| compound | symmetry | case | functional | remark | result |
|---|---|---|---|---|---|
| 2H-WSSe | P63mc | sheet, 2 layers | rev-vdW-DF2 | doubtful | ionisation energy 4.43 eV |
| hexagonal VSi₂ | - | (0001) slab, film 6.4 angstroms in thickness | PBEsol | doubtful: it includes the strain energy of another functional's geometry | surface energy 2.48 J/m^2 |
| HfTi₂N₃ | P-3m1, no. 164 | neutral Hf monovacancy, 24-atom supercell, referenced to the pure elements | MACE-MPA-0 (machine-learned potential) | - | formation energy 3.05 eV |
| GeSi₂N₄ | P2₁/m, no. 11 | (010) slab, film 4.4 angstroms in thickness | CHGNet 0.3.0 (machine-learned potential) | - | surface energy 1.92 J/m^2 |
| Au₂Cu | P-3m1, no. 164 | (0001) slab, film 6.6 angstroms in thickness | PBE | - | vacuum work function 4.82 eV |
| BaSrZr₂O₆ | I-42m, no. 121 | N at the O position (site 1 of 2), doped with 16.7% nitrogen | PBEsol | - | total spin moment ms of the cell 1 μB; largest atomic spin magnetic moment 0.624 μB |
| AuBe | P213 | Ag substituting for Au, 1 in 16 | PBEsol | - | lattice parameter a 4.659 Å; average distance from the dopant site to its 7 nearest neighbors 2.538 Å; atomic volume change ΔΩ/Ω0 -0.026 % |
| 4Hb-TaSe₂ | - | free-standing 2D crystal, 4 layers thick | LDA | - | density of electronic states g(E) within roughly 0.2 eV on either side of the Fermi level 0.634 states/eV per atom |
| 2H-LiNbS₂ | P6₃/mmc, no. 194 | - | HSE06 | - | calculated electronic band gap 1.15 eV |
| ordered Sc₀.₅In₀.₅N | R-3m, no. 166 | neutral Sc monovacancy, biaxially strained by +2% in the (0001) plane ({111} in cubic notation), cell of 28 atoms, elemental reference states | MACE-MPA-0 (machine-learned potential) | - | formation energy 5.00 eV |
| LaTaO4 | I-4m2 | (100) surface, 6.0 Å film | PBEsol | - | ionisation energy 5.33 eV |
| 1T-HfSe2 | P-3m1 | Nb substituting for Hf, 1 in 9 | LDA | doubtful | total spin moment ms of the cell 0.040 μB; largest atomic spin magnetic moment 0.016 μB |